Simulation summary

NaCuS in P6_3/mmc; PET-OMAD-S (machine-learned potential) (remark: without LO-TO splitting); highest Γ-point phonon frequency 279 1/cm
L12 Ni3Co in Pm-3m, +0.8% isotropic strain within the (001) plane; SOGGA; lowest zone-centre optic mode frequency (negative when imaginary) 208.9 1/cm
V5Ni in Cmmm; HSE06; N(E) within ~0.2 eV of E_F 0.802 states/eV per atom
Sc3ZrO in Pm-3m; HSE06; calculated bandgap 0.00 eV
B20 RuSi, uniaxially strained by -0.5% along [110]; HSE06; average volume per atom 12.8 Å³ per atom
TiCo2Al2 in I4/mmm, at 2 GPa; EAM (force field); average volume per atom 14.2 Å³ per atom
V5Ge in Cmmm; PET-MAD-S 1.6 (machine-learned potential); average volume per atom 13.4 Å³ per atom
Ir2In2B in Immm; r²SCAN+SOC; N(E) within ~0.2 eV of E_F 0.306 states/eV per atom